Computed values

Bi2O2Te in I4/mmm, #139
functional: r²SCAN+D3(BJ)
cell volume per atom: 20 Å3/atom

Al3Ga2InSb6 in P3m1, #156, under an applied pressure of 4 GPa
functional: DFT (PBEsol)
cell volume per atom: 28 Å3/atom

HfPd2Te6 in R-3, #148
functional: BEEF-vdW
cell volume per atom: 29 Å3/atom

VW2CN2 in Amm2
functional: PET-OMAD-S (machine-learned potential)
E_form: -0.5 eV atom⁻¹

BaBeCaN2 in Cmcm, #63
functional: DFT (r2SCAN)
cell volume per atom: 18 Å3/atom

Al5Mo in Amm2, #38
functional: hybrid DFT (HSE06)
E_form: -0.1 eV atom⁻¹

Ag2CaSe4Si in I222, #23
functional: HISS
m_e*: 0.21 m_e

Hg2MgSe6Zn3 in P3m1, #156
functional: DFT (PBEsol)
bulk modulus K: 55 GPa

CaCu2Pb2Sc in P-3m1, #164, biaxial ε_∥ = +1.5%, (0001) plane
functional: DFT (PBEsol)
remark: doubtful
E_strain: 2.868 meV per atom

CdSiS3 in R-3
functional: optPBE-vdW
computed electronic band gap: 1.0 eV

Ca4O10Zr3 in I4/mmm, #139
functional: HISS
computed lowest direct band-gap energy E_dir: 6.086 eV
hole effective mass (harmonic mean over directions): 1.307 m_e

Mg2CdZnO4 in P-4m2, at 2 GPa
functional: SCAN0
computed electronic band gap: 3.9 eV

Mo4STe7 in P3m1
functional: BEEF-vdW
cell volume per atom: 26 Å3/atom

Sc5SbAs4 in Immm
functional: hybrid DFT (HSE06)
E_form: -1.5 eV atom⁻¹

AlBaCd in I4/mmm, #139
functional: hybrid DFT (HSE06)
electronic density of states near the Fermi level (within about 0.2 eV): 0.546 states/eV per atom

Au4Ge2Zn in P4/mmm, #123, with the lattice vectors of Rh4ZnGe2
functional: vdW-DF3-opt2
electronic density of states near the Fermi level (within about 0.2 eV): 0.268 states/eV per atom

HfOZr in P3m1, #156
functional: DFT (PBEsol)
Debye temperature from elastic wave velocities: 415.3 K

MgHfAsP in P2/m
functional: r²SCAN+SOC
cell volume per atom: 20 Å3/atom

CuPt2Si in P4/mmm, #123, with the lattice vectors of Rh2CuSi
functional: DFT (PBEsol)
electronic density of states near the Fermi level (within about 0.2 eV): 0.421 states/eV per atom
Fermi velocity averaged over the Fermi surface: 5.899 10⁵ m/s
direction-averaged Drude plasma frequency: 6.469 eV
in-plane Drude plasma frequency: 6.136 eV
c-axis Drude plasma frequency: 7.088 eV
direction-averaged ρλ: 8.887 10⁻¹⁶ Ω m²

GeS2 in I-42d, #122, under an applied pressure of 4 GPa
functional: hybrid DFT (HSE06)
computed electronic band gap: 3.2 eV
observed: GeS2 (phase not stated) at ambient pressure: band gap = 3.4 eV

MgPd2Zn in Fm-3m, #225
functional: DFT (LDA)
E_form: -0.7 eV atom⁻¹

Al2In3Sb6Ti in Pmm2, #25
functional: SevenNet-0 (machine-learned potential)
softest optical mode frequency at q = 0 (negative if unstable): 29.10 1/cm

Ga2SSe in R3m, #160, under uniaxial strain of +1% in the [1-100] direction
functional: r²SCAN+D3(BJ)
remark: doubtful
cell length c: 47.26 Å

AlMnNiW in F-43m, #216, strained +1.5% in shear between [001] and [110]
functional: hybrid DFT (HSE06)
remark: without LO-TO splitting
highest Γ-point phonon frequency: 342 1/cm

LuSbO4 in I41/a
functional: optB86b-vdW
m_e*: 0.34 m_e

N2TiVW2 in Imm2, #44
functional: PBEsol+DMFT
largest local d moment surviving at long times in the paramagnet: 0.154 μB
largest instantaneous d-electron local moment: 1.780 μB
quasiparticle mass enhancement factor m*/m_b: 1.138

Se8Ti3Zr in R-3m, #166
functional: OFR2
remark: doubtful: it includes the strain energy of another functional's geometry
E_form: -1.3 eV atom⁻¹

BeBi2CsK3 in R3m, #160
functional: PET-OMat-S (machine-learned potential)
G_VRH: 4.33 GPa
polycrystalline Young's modulus (Hill): 11.37 GPa
maximum zone-centre vibrational frequency of the computational cell: 625.3 1/cm
excess enthalpy over a mechanical mixture of R-3m Cs4BeBi2 and R-3m K4BeBi2: 11.6 meV per atom
Poisson's ratio (Hill): 0.314
longitudinal sound speed in the polycrystalline material: 2.140 km s⁻¹

Pb3Si2 in R-3m, #166
functional: DFT (r2SCAN)
electronic density of states near the Fermi level (within about 0.2 eV): 0.143 states/eV per atom

Mo2O8PbSn in P2_1, #4
functional: DFT (LDA)
remark: doubtful
m_e*: 5.09 m_e

Ag2Al2SSe3 in C2, #5
functional: rMS-RPBEl
cell volume per atom: 24 Å3/atom

CMn3Pt in P-4m2, #115
functional: PBEsol+SOC
electronic density of states near the Fermi level (within about 0.4 eV): 0.747 states/eV per atom
maximum site-projected spin moment: 2.437 μB
magnitude of the largest atomic orbital magnetic moment: 0.061 μB